First-principles data

| Formula | System | Method | Remark | +1/0 CTL relative to the In<sub>0.5</sub>Ga<sub>0.5</sub>P VBM [eV] | (+1/0) charge transition level below the CBM of In<sub>0.5</sub>Ga<sub>0.5</sub>P [eV] | 0/-1 CTL relative to the GaAs VBM [eV] | (0/-1) charge transition level below the CBM of GaAs [eV] | 0/-1 CTL relative to the In<sub>0.5</sub>Ga<sub>0.5</sub>P VBM [eV] | (0/-1) charge transition level below the CBM of In<sub>0.5</sub>Ga<sub>0.5</sub>P [eV] |
|---|---|---|---|---|---|---|---|---|---|
| V_As near the interface of coherently strained In<sub>0.5</sub>Ga<sub>0.5</sub>P on GaAs(001) | GaAs side of interface 1, depth 2.1 Å, 4 Ga first neighbours | HSE06 | one site in one model; a metastable level; this method missed its lab check | 1.12 | 0.64 | 0.69 | 0.56 | 1.05 | 0.71 |